Q: What does DFT (PBEsol) give for orthorhombic MnFe$_2$PtPd$_8$ intermetallic in Pmm2, orthorhombic?
A: The calculated electronic band gap is 0.00 eV.